First-principles data

VCo3 (P63/mmc) by rev-vdW-DF2 -> formation enthalpy -0.21 eV per atom
calcite-type GaBO3 (R-3c) by r2SCAN+rVV10 -> formation enthalpy -2.40 eV per atom